- shorted TiN/PbZr0.5Ti0.5O3/TiN ferroelectric capacitor (tetragonal P4mm film, all layers (001)-oriented), 16 cation planes thick, ending in (Zr,Ti)O2 below and PbO above, ordered alloy, rock-salt TiN strained to fit the film, abrupt single-domain model, polarized away from the top interface, at the interface that the polarization points toward: r2SCAN+rVV10 (remark: not checked against measurements; the electrode is strained by up to 5.5%) areal density of contacts between zirconium in the film and nitrogen in the electrode 3.1 per nm², shortest Zr(film)–N(electrode) distance 2.19 Å, avg. contact length, film Zr to electrode N 2.19 Å, interfacial density of contacts between film Ti and electrode Ti atoms 12.6 per nm², shortest interatomic distance between titanium in the film and titanium in the electrode 2.85 Å, ⟨d⟩ of Ti(film)–Ti(electrode) contacts 2.85 Å